When KAg2Cl3 in Immm is calculated with DFT-LDA, the electron effective mass is 0.33 m_e.
We ran rVV10 on Ba4BiTeSBr in I-4m2 and found that its electron effective mass is 0.35 m_e.
When Mg2AlNbO6 in R3 is calculated with DFT (PBEsol) (remark: doubtful), the electron effective mass is 3.33 m_e.
We ran DFT-LDA on hexagonal BaPdO3 in P63/mmc and found that its electron effective mass is 0.90 m_e.
We ran HSE06 hybrid DFT on monoclinic Cu2CdTiSTe3 in Cm and found that its electron effective mass is 0.74 m_e.
We ran r2SCAN meta-GGA on Cd2GeS4 in I-4 and found that its electron effective mass is 0.23 m_e.
We ran DFT-LDA on rhombohedral CaZrO3 in R-3 and found that its electron effective mass is 1.79 m_e.
When tetragonal NaBiF4 in I41/amd is calculated with DFT (PBEsol), the electron effective mass is 1.07 m_e.
When AcTlSe2 in R-3m is calculated with r2SCAN meta-GGA (remark: doubtful), the electron effective mass is 0.88 m_e.
When ZnSiN2 in I-42d is calculated with LDA+U, the electron effective mass is 0.38 m_e.
We ran AM05 on LiCd2AlO4 in I-42m and found that its electron effective mass is 0.28 m_e.
We ran rMGGAC on MgAs2O6 in P-31m and found that its electron effective mass is 0.39 m_e.
We ran r2SCAN meta-GGA on cubic CsRbTe in F-43m and found that its electron effective mass is 0.33 m_e.
We ran DFT (PBEsol) on orthorhombic Na4Au2PBi in Amm2 (remark: doubtful: the gap is so narrow that the bands may be inverted) and found that its electron effective mass is 0.10 m_e.
We ran r2SCAN meta-GGA on trigonal Sr2MgS3 in P-3m1 and found that its electron effective mass is 0.44 m_e.
When trigonal ScSnIO6 in P312 is calculated with mBJ, the electron effective mass is 1.03 m_e.
We ran DFT (PBEsol) on rhombohedral TiSn3S7Se in R3m and found that its electron effective mass is 0.64 m_e.
We ran vdW-DF-C09 on rhombohedral P2Te2S in R-3m and found that its electron effective mass is 0.09 m_e.
When trigonal Ba3SSe2 in P-3m1 is calculated with r2SCAN meta-GGA, the electron effective mass is 0.43 m_e.
When hexagonal NaZnP in P-6m2 is calculated with AM05, the electron effective mass is 0.40 m_e.
We ran WC on rhombohedral NaBiZr2O6 in R3 and found that its electron effective mass is 0.67 m_e.
We ran HISS on tetragonal ordered ZnSn0.5Si0.5As2 in I-42m and found that its electron effective mass is 0.16 m_e.
We ran DFT (PBEsol) on rhombohedral ordered Zn0.5Mg0.5Se0.25Te0.75 in R3m and found that its electron effective mass is 0.12 m_e.
When hexagonal ordered CuGa0.5Al0.5O2 in P-6m2 is calculated with TASK, the electron effective mass is 0.74 m_e.